We ran r²SCAN on Ge1 O4 Si1 [P2] (-1% uniaxial strain along [001]) and found that its electron effective mass is 0.51 m₀.
When Al1 In1 N4 Sc2 [P-4m2] (-0.75% biaxial strain in the (001) plane) is calculated with AM05, the electron effective mass is 0.31 m₀.